Simulation summary

crystal, space group, system, method, remark, result
Zr2NbMo3, R-3m, -, PET-MAD-S 1.6 (machine-learned potential), -, formation enthalpy -0.12 eV atom⁻¹
GePb3, Pmmn, -, PBEsol, -, atomic volume 36.2 A^3/atom
GaAlSe2, I4/mcm, -, HSE06, -, theoretical minimum direct energy gap 0.686 eV
Cs2KInF6, Fm-3m, keeping the Cs2KNiF6 lattice, PBEsol, -, bulk modulus B 66 GPa
Li2CuTaS4, Pc, -, PBEsol, doubtful, reciprocal of the direction-averaged inverse hole effective mass 1.696 m₀
PtNiCu2Al6, P3m1, (0001)-plane biaxial strain: +1%, HSE06, -, density of states N(E) averaged over approximately EF ± 0.2 eV 0.154 states/eV per atom
YMnFeSi2, C2, -, optPBE-vdW, -, density of states N(E) averaged over approximately EF ± 0.4 eV 0.761 states/eV per atom; spin polarization near the Fermi level -31.76 %; maximum site-projected spin moment 1.909 Bohr magnetons
C4H8N2OS, P21/c, -, rVV10, -, theoretical energy band gap 2.74 eV
SiS2, P6322, -, TASK, -, theoretical minimum direct energy gap 2.960 eV
Co3Pt2, P-3m1, +1.5% biaxial strain in the (0001) plane, AM05, -, net spin moment 1.09 μB per atom
Y2Co6Al3B, P-6m2, uniaxial strain ∥ [0001]: -3%, r2SCAN, doubtful, atomic volume 13.6 A^3/atom
BaEuAg2Cu2Ge4, C222, uniaxial strain ∥ [001]: +1%, HISS, -, density of states N(E) averaged over approximately EF ± 0.2 eV 0.294 states/eV per atom; spin polarization near the Fermi level 0.31 %; maximum site-projected spin moment 6.968 Bohr magnetons
NbPd2, Immm, -, LDA, -, formation enthalpy -0.48 eV atom⁻¹
PtCo3Ni, R3m, "+1.5% uniaxial strain along [010], other dimensions held", r2SCAN, -, density of states N(E) averaged over approximately EF ± 0.2 eV 0.963 states/eV per atom; spin polarization near the Fermi level -71.12 %; maximum site-projected spin moment 1.973 Bohr magnetons
GaAlPAs, Pmm2, pressure: 3 GPa, M08-SO, -, theoretical energy band gap 3.51 eV
Fe3Ga2Si4, Cmcm, -, HSE06, -, density of states N(E) averaged over approximately EF ± 0.4 eV 0.144 states/eV per atom